Calculated properties

Si dangling-bond defect of the Si_2O≡Si type near the interface of HfO2 on Si(001) (0.4 Å into the Si from interface 1, the upper (001) face of Si against HfO2, total charge 0, reaction: Si-H + H′2 → Si-H′ + HH′) was studied in r2SCAN+rVV10 (remark: one path at one site in one model; the same calculation in HSE06 missed its lab check), where its E_IS − [E(neutral passivated site) + E(H2, gas)] equals 0.10 eV and its transition-state energy E_TS referenced to the isolated neutral passivated dangling bond and H2(g) equals 2.15 eV.